SCAN run on BaPbAl4Se4Te4 [C222, orthorhombic] finished: mean atomic volume = 31.2 Å³ per atom
HSE06 run on V7Ru [I4/mmm, tetragonal], -3% uniaxial strain along [001] finished: mean atomic volume = 12.9 Å³ per atom
SG4 run on Hg3SnPb2As3Sb3 [Cm, monoclinic] finished: mean atomic volume = 31.8 Å³ per atom
BEEF-vdW run on Au2SnBi [P-3m1, trigonal] finished: mean atomic volume = 26.3 Å³ per atom